A complex of vanadium incorporated on the silicon sublattice and a silicon-on-carbon antisite in 4H-SiC (4H polytype, charge +2, spin 1/2, on the hexagonal site of C and the hexagonal site of Si, about Cs symmetry, nucleus: Si with 4 C at 1.86 to 1.93 Å and 1 V at 2.64 Å, 2.64 Å from the atom with the most spin) was studied in PBEsol on HSE06 geometries, where its Voronoi spin population of the atom equals 0.020 electrons.